When CsNbO₈P₂ [P2₁/m] is calculated with r2SCAN meta-GGA, the net magnetization is 0.00 Bohr magnetons per atom.
When cadmium hexacyanoruthenate(II) [P3̄1m] is calculated with r²SCAN+rVV10, the net magnetization is 0.00 Bohr magnetons per atom.
We ran r2SCAN meta-GGA on Ir₂Pt [P3̄m1] and found that its net magnetization is 0.00 Bohr magnetons per atom.
When BaIn₂Ir [Cmcm] is calculated with r2SCAN meta-GGA, the net magnetization is 0.00 Bohr magnetons per atom.
We ran r2SCAN meta-GGA on Ba5Tl2In3Bi [P-6m2] and found that its net magnetization is 0.00 Bohr magnetons per atom.
We ran vdW-DF3-opt2 on BiCdO3 [R3] and found that its net magnetization is 0.00 Bohr magnetons per atom.
When Cu₃Ga₂NiSr₂ [R3m] is calculated with r²SCAN+rVV10, the net magnetization is 0.00 Bohr magnetons per atom.
When KN₆Na [Cmme] is calculated with r2SCAN meta-GGA, the net magnetization is 0.00 Bohr magnetons per atom.